Computed values

formula & symmetry & case & functional & remark & result \\
\hline
CuAuAl2O4 & P-6m2 & at 300 K & DFT (r2SCAN) & - & a-axis κ_ph within one 100 nm crystallite 26 W/(m K); κ_L along b in a single 100 nm grain 26 W/(m K); single-grain lattice thermal conductivity κ_l (c axis, 100 nm grain) 8.8 W/(m K) \\
CaCu3O4 & Pm-3n & - & PBEsol+U & - & static dielectric constant ε_0 14.5 \\
melilite CoGe2O7Sr2 & - & - & r2SCAN+U & - & average on-site force constant of Sr 98 N/m; average on-site force constant of Co 219 N/m; average on-site force constant of Ge 597 N/m; average on-site force constant of O 235 N/m \\
tetragonal CaPd3Sc2 & P4/mmm, no. 123 & - & DFT (r2SCAN) & - & electron-phonon coupling parameter λ_ep 0.25; relative contribution of the three lowest phonon branches to λ 29 %; superconducting T_c 0.00 K; anisotropic T_c 0.00 K; Sommerfeld constant γ including the electron-phonon factor (1 + λ) 10 mJ/(K² mol of formula units); total DOS at the Fermi level (both spins) 0.57 per eV per atom \\
cubic PRhSe & P213, no. 198 & holes & r2SCAN + SOC & The undoped crystal's own electrons and holes change the coefficient by 10 μV/K or more up to 10¹⁸ per cm³ at 900 K, and the second set's often at heavier doping and lower temperature too. Those values hang on the gap, and on giving electrons and holes the same relaxation time. r2SCAN usually makes a gap too narrow. HSE06 gives these bands a gap of 1.79 eV & Seebeck coefficient α for a doping density of 1e+18/cm³ at 900 K 714 μV/K; Seebeck coefficient α for a doping density of 1e+19/cm³ at 900 K 537 μV/K; Seebeck coefficient α for a doping density of 1e+20/cm³ at 900 K 340 μV/K; Seebeck coefficient α for a doping density of 1e+21/cm³ at 900 K 160 μV/K \\
tetragonal AlCu2InSe4 & I-42m, no. 121 & - & HSE06 + SOC & - & undoped electrical conductivity over relaxation time along the a axis at 600 K 6.2e-05 ×10¹⁸ per Ω m s; undoped electrical conductivity over relaxation time along the a axis at 900 K 0.0050 ×10¹⁸ per Ω m s; intrinsic electrical conductivity in the c direction divided by the relaxation time at 600 K 5.4e-05 ×10¹⁸ per Ω m s; intrinsic electrical conductivity in the c direction divided by the relaxation time at 900 K 0.0043 ×10¹⁸ per Ω m s \\
rhombohedral B2HfO6Sr & R-3, no. 148 & temp. 600 K & DFT (r2SCAN) & - & frequency at 50% cumulative lattice thermal conductivity 60 cm⁻¹; frequency at 90% cumulative lattice thermal conductivity 217 cm⁻¹ \\
monoclinic Ni2PtS6 & C2/m, no. 12 & - & r2SCAN and r2SCAN+rVV10 & - & static dielectric constant ε_0 19.1 \\